Calculated properties

Compound  Space group  System  Theory  Remark  E_form (EF at midgap) [eV]  Lowest-formation-energy charge state at midgap [e]
Zn4SeS3  P-43m, #215  substitutional nickel impurity at the zinc site, ordered alloy, chemical potentials referenced to the elemental phases  rev-vdW-DF2 with HSE06 band edges  not checked against measurements  1.79  0.00
hexagonal MoTe2  -  ruthenium interstitial defect, each chemical potential set to the energy per atom of the pure element  r2SCAN+rVV10 with HSE06 band edges  a lower state may be missing; not checked against measurements  2.28  0.00